compound  system  method  ε_HOMO of the starting slab relative to the vacuum level [eV]  lowest unoccupied energy level of the starting slab with respect to vacuum [eV]  change in outward dipole moment per cell from the initial surface to the transition state [e Å]
α-cristobalite SiO2(101) with 4.9 single silanols per nm²  reaction O-GaMe2* + glycol → O-GaMe(OCH2CH2OH)* + CH4 (co-reactant's ligand exchange; following O-H* + GaMe3 → O-GaMe2* + CH4; the grafted Ga is bonded to one O and one OH of the surface), 1.63 nm² cell  r²SCAN+rVV10  -6.75  -1.49  0.62